{"formula": "a shorted capacitor of wurtzite Al0.67Sc0.33N (0001) between Pt(111) electrodes", "case": "8 cation planes thick, ordered alloy with zigzag chains of the rarer cation, fcc Pt strained to fit the film, abrupt single-domain model, polarized from bottom to top, with one added H atom in the layer of cation plane 3 from the bottom, one per 55 Å², neutral cell, planes counted from the interface that the polarization points away from", "xc": "r2SCAN+rVV10", "remark": "not checked against measurements", "Bader charge averaged over the cations in cation plane 7 [e]": 2.23, "Bader charge averaged over the cations in cation plane 8 [e]": 2.18}
{"formula": "anatase-type TiO₂ with 3 B on the Ti sublattice and 1 B in interstitial positions per 12 formula units", "case": "lowest arrangement found, stress-free, space group P1, the ideal anatase cell's axes a ≤ b, single domain at 0 K and fixed strain", "xc": "r2SCAN+rVV10 with PBEsol's Born charges and ε∞", "remark": "this method missed its lab check", "large-signal permittivity along b over ±1 MV/cm": 26.1, "P_ind along b (E = 1 MV/cm, stiffer sense) [μC cm⁻²]": 2.19, "stored energy density at 1 MV/cm along the b axis for the stiffer field polarity [J/cm³]": 1.09, "field-induced polarization at 1 MV/cm along b in the softer sense [μC cm⁻²]": 2.25, "stored energy density at 1 MV/cm along the b axis for the softer field polarity [J/cm³]": 1.13}